Relaxed structures from a DFT study of these cases:
- a Si dangling bond (backed by three N) with added Cl near the interface of Si3N4 on the polar faces of Al0.25Ga0.75N
- a Si dangling bond (backed by three N) near the interface of Si3N4 on the polar faces of Al0.25Ga0.75N

They can include metastable forms and reference structures, such as a clean host or a free molecule. Learned potentials proposed many of the starting structures, and made any amorphous part.

A periodic cell (Al20ClGa55H20N146Si50), relaxed in r2SCAN:
292
Lattice="11.4786 0 0 -0.4415 11.4701 0 -0.3003 -0.2072 23.7841" pbc="T T T"
H 7.271 10.321 0.016
N 10.204 1.204 0.478
N 0.05 6.635 0.541
N 9.186 4.412 0.69
N 6.998 1.983 0.782
N 3.841 2.715 0.841
N 0.758 3.522 0.848
N 6.091 5.028 0.778
N 2.131 8.901 0.836
N 10.567 9.683 0.815
N 4.312 11.082 0.775
N 1.641 0.418 0.943
N 3.108 5.807 0.948
N 8.308 7.371 0.916
N 5.248 8.044 0.908
N 7.473 10.424 1.001
Ga 8.748 2.5 1.246
Ga 10.145 7.859 1.327
Al 9.254 10.971 1.309
Ga 6.543 0.281 1.423
Ga 3.365 0.893 1.437
Al 0.411 1.68 1.358
Ga 5.696 3.189 1.403
Ga 10.961 4.876 1.405
Ga 7.84 5.573 1.447
Ga 1.798 7.052 1.375
Al 0.844 10.189 1.408
Ga 2.587 4.099 1.459
Al 4.768 6.272 1.454
Ga 6.991 8.635 1.539
Ga 3.907 9.333 1.492
N 9.23 10.94 3.227
N 0.361 1.756 3.271
N 8.794 2.517 3.252
N 10.969 4.848 3.314
N 10.105 7.845 3.287
N 0.864 10.078 3.319
N 6.531 0.209 3.369
N 3.494 0.956 3.382
N 5.666 3.322 3.359
N 2.58 4.058 3.405
N 7.828 5.55 3.368
N 4.828 6.332 3.373
N 1.739 7.115 3.37
N 6.951 8.616 3.447
N 3.9 9.323 3.417
Ga 1.687 0.446 3.918
Ga 10.1 1.243 3.94
Ga 7.001 2.015 3.932
Al 3.045 5.832 3.924
Ga 10.549 9.651 3.925
Ga 3.906 2.755 3.987
Ga 0.808 3.519 3.966
Ga 9.205 4.289 3.951
Al 6.09 5.059 3.974
Ga -0.03 6.613 3.99
Ga 8.335 7.346 3.974
Al 5.219 8.082 4.012
Al 2.14 8.859 3.993
Ga 7.459 10.437 3.966
Ga 4.348 11.145 4.031
N 2.999 5.847 5.848
N 1.694 0.462 5.888
N 10.097 1.23 5.891
N 6.989 1.96 5.901
N 3.896 2.753 5.928
N 0.775 3.546 5.919
N 9.253 4.303 5.899
N 6.107 5.045 5.857
N -0.031 6.562 5.939
N 8.337 7.363 5.909
N 5.193 8.133 5.891
N 2.165 8.856 5.894
N 10.536 9.654 5.876
N 7.423 10.458 5.917
N 4.371 11.132 5.982
Al 6.548 0.216 6.529
Ga 8.762 2.502 6.512
Ga 5.67 3.262 6.532
Ga 2.57 4.054 6.52
Al 10.982 4.805 6.52
Ga 7.875 5.56 6.495
Ga 4.775 6.323 6.515
Al 1.721 7.099 6.488
Ga 10.114 7.877 6.53
Ga 6.978 8.646 6.502
Al 3.893 9.369 6.521
Ga 0.831 10.148 6.546
Ga 9.212 10.918 6.54
Ga 3.454 0.966 6.559
Ga 0.385 1.74 6.555
N 6.536 0.219 8.432
N 10.989 4.794 8.414
N 7.826 5.557 8.43
N 1.723 7.1 8.376
N 6.945 8.629 8.445
N 3.92 9.333 8.409
N 3.42 1.004 8.52
N 0.415 1.702 8.524
N 8.757 2.506 8.453
N 5.63 3.287 8.489
N 2.609 4.009 8.479
N 4.827 6.319 8.473
N 10.105 7.914 8.47
N 0.844 10.195 8.518
N 9.211 10.918 8.491
Ga 9.198 4.316 9.029
Al 6.106 5.036 9.047
Ga -0.041 6.606 9.024
Ga 8.314 7.362 9.014
Al 5.221 8.095 9.024
Ga 10.086 1.238 9.108
Ga 6.98 2.002 9.091
Al 3.897 2.759 9.097
Ga 0.837 3.519 9.126
Ga 3.018 5.818 9.082
Ga 2.151 8.861 9.108
Ga 7.427 10.412 9.082
Ga 4.308 11.138 9.061
Al 1.716 0.457 9.165
Ga 10.557 9.696 9.188
N 6.126 5.006 10.941
N -0.021 6.646 10.945
N 8.34 7.383 10.921
N 5.208 8.094 10.909
N 3.898 2.767 10.994
N 9.19 4.318 10.952
N 2.958 5.845 11.027
N 7.427 10.416 11.043
N 4.259 11.056 11
N 1.683 0.458 11.088
N 10.064 1.299 11.051
N 7.036 1.986 11.062
N 0.808 3.496 11.121
N 2.173 8.811 11.073
N 10.553 9.758 11.207
Ga 10.963 4.871 11.525
Ga 4.777 6.28 11.541
Ga 6.46 0.172 11.587
Al 8.784 2.583 11.579
Ga 5.664 3.234 11.625
Ga 7.856 5.624 11.587
Ga 10.095 7.903 11.602
Ga 6.982 8.601 11.558
Al 3.921 9.275 11.595
Ga 3.471 0.973 11.706
Al 0.347 1.709 11.65
Al 1.665 7.075 11.671
Ga 2.591 4.057 11.762
Ga 9.126 11.031 11.756
Ga 0.937 10.122 11.864
H 0.227 1.505 13.227
H 3.714 1.129 13.283
N 6.087 0.02 13.418
N 8.948 2.951 13.384
N 4.986 6.126 13.439
N 6.976 8.286 13.444
N 10.795 5.206 13.451
N 8.07 5.772 13.506
N 1.388 7.159 13.542
N 9.987 7.82 13.494
N 4.042 8.712 13.535
N 2.92 4.274 13.632
N 5.554 3.157 13.718
N 9.016 0.01 13.803
N 1.556 9.839 13.81
H 6.522 3.418 13.942
H -0.019 4.536 13.873
Si 9.153 4.57 13.935
H 4.247 9.644 13.934
Si 8.391 7.42 14.01
Si 5.471 7.64 14.021
Si -0.217 6.846 14.116
Si 4.514 4.67 14.178
H 0.427 2.64 14.298
Si 2.372 8.355 14.306
Si 5.593 1.355 14.442
H 9.31 10.98 14.356
Si 6.951 11.202 14.481
Si 8.834 1.736 14.57
N 0.538 3.382 15.002
N 7.249 1.405 15.138
Si 2.157 3.899 15.106
Si 0.878 10.602 15.108
N 1.508 0.802 15.379
N 10.653 10.644 15.54
N 9.223 4.322 15.6
N 3.344 2.73 15.696
N 5.656 7.717 15.722
N 8.466 7.87 15.719
N 4.648 0.469 15.764
N 10.084 1.836 15.784
N 6.594 10.2 15.789
N 4.613 4.84 15.899
N -0.391 6.802 15.87
Si 10.62 3.455 16.044
N 2.791 8.059 15.995
Si -0.113 0.805 16.142
Si 3.008 1.171 16.14
H 9.004 5.091 16.215
N 1.918 5.258 16.224
Si 7.029 8.606 16.283
Si 4.349 7.943 16.734
Si 4.502 3.352 16.821
Si 9.805 7.588 16.761
N 1.275 10.024 16.75
Si 5.263 10.875 16.774
H 6.403 2.086 16.921
Si 3.396 5.41 17.041
Si 0.49 5.761 17.006
Si -0.372 10.197 17.157
Cl 6.761 5.623 17.278
N 4.236 9.588 17.381
N -0.389 4.205 17.487
Si 2.503 9.174 17.453
N 5.667 2.377 17.572
N 2.587 1.353 17.791
N 10.297 8.918 17.808
N -0.141 0.312 17.869
N 4.006 6.718 17.946
N 6.85 0.136 18.031
N 3.473 4.019 18.047
N 9.478 6.435 17.983
N 7.085 8.782 17.998
H 2.024 0.621 18.197
N 0.661 6.769 18.434
H 8.779 2.171 18.55
Si 8.072 5.947 18.744
Si 7.373 10.374 18.732
Si 2.677 2.733 18.793
Si 5.905 1.293 19.005
N 9.69 2.206 19
Si 10.151 3.875 18.966
N 2.126 8.864 19.198
Si 10.378 0.676 19.289
Si 10.648 6.537 19.257
N 8.48 4.43 19.369
N 8.982 10.674 19.373
Si 10.118 9.302 19.509
Si 6.517 8.132 19.554
Si 4.295 6.276 19.669
N 4.987 -0.064 19.813
N 1.324 3.029 19.848
Si 1.651 7.275 19.796
N 11.022 5.001 19.95
N 3.846 2.302 19.958
N 5.444 4.912 20.046
N 7.519 6.872 20.091
N 4.913 7.921 20.114
N 6.42 2.482 20.23
N 2.601 5.863 20.156
N 9.929 7.778 20.196
N 6.651 9.756 20.171
Si 7.145 4.034 20.344
N 2.155 0.326 20.373
Si 1.731 10.071 20.442
Si 1.19 4.664 20.503
N -0.015 9.896 20.459
Si 4.91 3.379 20.614
Si 3.788 0.748 20.651
Si 4.794 9.738 20.655
Si 1.14 1.595 20.926
N 11.002 0.931 21.015
H -0.375 10.704 20.983
Si 8.716 7.379 21.334
N 0.733 7.368 21.416
H 0.195 8.235 21.377
N 3.15 9.875 21.536
Si 7.271 10.098 21.77
N 8.378 0.286 22.02
N 7.349 4.321 22.074
N 0.811 4.833 22.212
N 9.564 6.028 22.218
N 8.213 8.748 22.179
N 4.085 0.946 22.331
N 4.511 3.646 22.271
N 5.543 10.149 22.261
H 7.576 0.826 22.366
Si 9.818 1.259 22.381
N 1.679 2.294 22.411
N 10.122 3.043 22.383
H 5.472 6.146 22.409
Si -0.141 6.242 22.505
Si 8.969 4.408 22.702
Si 5.761 4.755 22.81
Si 4.06 10.828 22.809
Si 3.433 2.412 22.906
Si 0.384 3.353 22.91
H 1.907 8.672 23.599
H 10.214 9.453 23.575
H 7.947 7.321 23.689
H 4.976 7.892 23.671

A periodic cell (Al20ClGa55H20N146Si50), relaxed in HSE06:
292
Lattice="11.4786 0 0 -0.4415 11.4701 0 -0.3003 -0.2072 23.7841" pbc="T T T"
H 7.295 10.317 0.021
N 10.205 1.203 0.48
N 0.047 6.634 0.537
N 9.185 4.41 0.689
N 6.999 1.981 0.805
N 3.841 2.713 0.84
N 0.759 3.521 0.848
N 6.09 5.026 0.777
N 2.129 8.901 0.848
N 10.568 9.682 0.829
N 4.313 11.076 0.771
N 8.31 7.371 0.921
N 5.248 8.041 0.919
N 1.642 0.416 0.961
N 3.106 5.806 0.97
N 7.476 10.421 1.008
Ga 8.75 2.499 1.25
Ga 10.145 7.858 1.335
Al 9.256 10.97 1.321
Ga 6.544 0.275 1.426
Ga 3.369 0.891 1.439
Al 0.411 1.678 1.363
Ga 5.694 3.189 1.406
Ga 10.962 4.874 1.401
Ga 7.838 5.573 1.446
Ga 1.794 7.052 1.379
Al 0.843 10.189 1.426
Ga 2.587 4.094 1.464
Al 4.768 6.269 1.463
Ga 6.992 8.631 1.547
Ga 3.906 9.33 1.498
N 9.23 10.938 3.237
N 0.361 1.756 3.277
N 8.796 2.516 3.257
N 10.968 4.848 3.313
N 10.105 7.841 3.295
N 0.864 10.075 3.332
N 6.53 0.205 3.373
N 3.498 0.954 3.385
N 5.666 3.321 3.362
N 2.579 4.054 3.409
N 7.829 5.547 3.369
N 4.83 6.33 3.381
N 1.736 7.113 3.374
N 3.901 9.322 3.422
N 6.952 8.614 3.454
Ga 1.69 0.446 3.918
Ga 10.101 1.242 3.945
Ga 7.002 2.013 3.931
Al 3.044 5.83 3.923
Ga 10.549 9.647 3.933
Ga 3.907 2.754 3.991
Ga 0.806 3.521 3.968
Ga 9.206 4.287 3.953
Al 6.092 5.056 3.978
Ga -0.031 6.609 3.995
Ga 8.333 7.342 3.98
Al 5.219 8.08 4.018
Al 2.142 8.854 3.999
Ga 7.456 10.435 3.972
Ga 4.348 11.143 4.037
N 3 5.843 5.849
N 1.695 0.461 5.891
N 10.097 1.227 5.896
N 6.989 1.958 5.902
N 3.896 2.75 5.932
N 0.775 3.544 5.921
N 9.252 4.3 5.902
N 6.109 5.043 5.862
N -0.031 6.559 5.943
N 8.336 7.36 5.915
N 5.194 8.13 5.896
N 2.165 8.853 5.899
N 10.536 9.651 5.883
N 7.424 10.455 5.922
N 4.37 11.129 5.987
Al 6.549 0.213 6.533
Ga 8.763 2.499 6.514
Ga 5.67 3.258 6.534
Ga 2.57 4.051 6.521
Al 10.983 4.802 6.524
Ga 7.875 5.558 6.499
Ga 4.774 6.32 6.515
Al 1.722 7.094 6.49
Ga 10.113 7.874 6.535
Ga 6.977 8.645 6.506
Al 3.895 9.365 6.524
Ga 0.832 10.146 6.548
Ga 9.211 10.916 6.545
Ga 3.453 0.964 6.563
Ga 0.385 1.737 6.556
N 6.536 0.217 8.436
N 10.988 4.791 8.418
N 7.826 5.553 8.434
N 1.723 7.096 8.379
N 6.945 8.627 8.45
N 3.92 9.329 8.413
N 3.421 1 8.523
N 0.414 1.699 8.525
N 8.756 2.502 8.455
N 5.63 3.284 8.491
N 2.608 4.007 8.48
N 4.825 6.315 8.474
N 10.103 7.911 8.476
N 0.843 10.191 8.519
N 9.21 10.914 8.495
Ga 9.197 4.311 9.031
Ga -0.041 6.603 9.025
Ga 8.312 7.358 9.018
Al 5.221 8.09 9.026
Ga 10.086 1.235 9.108
Ga 6.98 2 9.092
Al 3.896 2.758 9.098
Ga 0.839 3.515 9.125
Al 6.105 5.033 9.05
Ga 3.018 5.815 9.085
Ga 2.151 8.857 9.107
Ga 7.425 10.409 9.086
Ga 4.309 11.134 9.062
Al 1.715 0.453 9.165
Ga 10.557 9.693 9.192
N 6.125 5.002 10.944
N -0.023 6.641 10.948
N 8.339 7.379 10.925
N 5.208 8.088 10.913
N 3.898 2.765 10.996
N 9.191 4.314 10.954
N 2.957 5.842 11.029
N 7.426 10.413 11.049
N 4.261 11.049 11.002
N 1.682 0.452 11.086
N 10.063 1.295 11.05
N 7.034 1.982 11.063
N 0.81 3.495 11.118
N 2.17 8.808 11.072
N 10.551 9.754 11.21
Ga 10.964 4.866 11.526
Ga 4.776 6.274 11.545
Ga 6.46 0.169 11.592
Al 0.348 1.708 11.643
Al 8.784 2.579 11.579
Ga 5.663 3.23 11.625
Ga 7.856 5.619 11.588
Ga 10.093 7.899 11.605
Ga 6.981 8.596 11.562
Al 3.919 9.267 11.592
Ga 3.47 0.967 11.7
Al 1.663 7.072 11.673
Ga 2.591 4.055 11.764
Ga 9.126 11.03 11.756
Ga 0.935 10.118 11.864
H 0.235 1.504 13.221
H 3.702 1.121 13.283
N 6.09 0.033 13.425
N 8.949 2.947 13.382
N 4.989 6.113 13.443
N 6.972 8.273 13.447
N 10.798 5.199 13.453
N 8.073 5.764 13.504
N 1.381 7.16 13.544
N 9.981 7.81 13.496
N 4.038 8.7 13.535
N 2.917 4.274 13.637
N 5.551 3.15 13.727
N 9.015 0.015 13.811
N 1.554 9.836 13.812
H 6.516 3.414 13.948
H -0.021 4.532 13.88
Si 9.158 4.565 13.931
H 4.246 9.63 13.931
Si 8.387 7.408 14.013
Si 5.467 7.629 14.022
Si -0.223 6.84 14.116
Si 4.509 4.661 14.186
H 0.434 2.639 14.311
Si 2.369 8.354 14.306
H 9.307 10.989 14.364
Si 5.599 1.362 14.452
Si 6.95 11.212 14.489
Si 8.838 1.739 14.575
N 0.543 3.381 15.011
N 7.253 1.408 15.147
Si 2.159 3.904 15.115
Si 0.883 10.601 15.113
N 1.514 0.801 15.385
N 10.66 10.649 15.541
N 9.223 4.314 15.595
N 3.345 2.736 15.698
N 5.653 7.715 15.722
N 8.461 7.864 15.721
N 4.652 0.48 15.767
N 10.093 1.837 15.783
N 6.592 10.201 15.79
N 4.607 4.841 15.908
N -0.398 6.795 15.87
Si 10.62 3.456 16.044
N 2.79 8.059 15.996
Si -0.105 0.806 16.143
Si 3.013 1.177 16.143
H 8.993 5.076 16.212
N 1.912 5.257 16.235
Si 7.025 8.606 16.279
Si 4.349 7.945 16.734
Si 4.497 3.354 16.828
Si 9.802 7.584 16.76
N 1.274 10.023 16.751
Si 5.263 10.878 16.775
H 6.389 2.074 16.924
Si 3.39 5.411 17.047
Si 0.477 5.759 17.009
Si -0.373 10.198 17.156
Cl 6.753 5.634 17.29
Si 2.502 9.17 17.448
N 4.231 9.589 17.373
N 11.08 4.21 17.487
N 5.657 2.371 17.573
N 2.584 1.36 17.791
N 10.295 8.916 17.802
N -0.14 0.311 17.868
N 4 6.722 17.948
N 6.836 0.138 18.033
N 9.479 6.433 17.985
N 7.08 8.786 17.996
N 3.475 4.022 18.056
H 2.016 0.63 18.193
N 0.655 6.769 18.433
H 8.765 2.179 18.605
Si 8.073 5.95 18.746
Si 7.365 10.378 18.727
Si 2.682 2.732 18.8
Si 5.887 1.298 19.007
N 9.698 2.212 19
Si 10.149 3.881 18.964
N 2.127 8.861 19.192
Si 10.381 0.678 19.289
Si 10.647 6.539 19.261
N 8.478 4.433 19.372
N 8.978 10.678 19.364
Si 10.114 9.305 19.499
Si 6.515 8.133 19.55
Si 4.293 6.279 19.667
N 4.987 -0.067 19.815
Si 1.647 7.273 19.787
N 1.332 3.034 19.855
N 3.857 2.29 19.954
N 11.023 5.003 19.95
N 5.441 4.914 20.057
N 7.516 6.872 20.09
N 4.913 7.925 20.11
N 6.418 2.491 20.225
N 2.598 5.866 20.153
N 9.921 7.783 20.194
N 6.65 9.757 20.168
Si 7.136 4.047 20.344
N 2.152 0.327 20.368
N -0.014 9.897 20.442
Si 1.731 10.07 20.43
Si 1.191 4.67 20.503
Si 4.911 3.375 20.617
Si 3.786 0.737 20.656
Si 4.795 9.742 20.65
Si 1.142 1.599 20.925
N 11.005 0.93 21.017
H -0.372 10.704 20.968
Si 8.71 7.379 21.331
N 0.72 7.36 21.397
H 0.178 8.222 21.35
N 3.151 9.886 21.524
Si 7.27 10.093 21.767
N 8.386 0.276 22.027
N 7.347 4.322 22.074
N 0.807 4.831 22.212
N 9.559 6.026 22.214
N 8.203 8.741 22.18
N 4.079 0.942 22.334
N 4.51 3.639 22.272
N 5.542 10.149 22.254
H 7.581 0.821 22.353
Si 9.823 1.255 22.386
N 1.678 2.294 22.412
N 10.121 3.038 22.389
H 5.462 6.141 22.411
Si -0.15 6.236 22.497
Si 8.968 4.406 22.703
Si 5.757 4.751 22.808
Si 4.062 10.827 22.805
Si 3.431 2.409 22.906
Si 0.381 3.35 22.909
H 1.898 8.682 23.613
H 10.221 9.458 23.592
H 7.954 7.327 23.696
H 4.977 7.882 23.684
